Simulation summary

1. bare Mo(110) slab, surface Mo atom (bonded to 10 Mo, and to 2 F of the adsorbate; 0.1 Å above the adsorbate-free surface's top heavy atom) beside reacted ClF3 (split into Cl (on Mo) and 3 × F (on Mo)), adsorbed at an areal density of 0.89/nm²: r²SCAN ΔSCF on r²SCAN+rVV10 geometries (remark: its lab check passed, but had no case like this; other products may be lower) Mo 3d5/2 XPS peak position on a Fermi-referenced binding-energy scale calibrated with one measured line 227.93 eV, Mo 3d5/2 core-level shift with respect to the substrate line 0.04 eV, initial-state contribution to the substrate-referenced molybdenum 3d5/2 binding-energy shift 0.25 eV, Mo 3d5/2 final-state shift vs. the substrate line -0.21 eV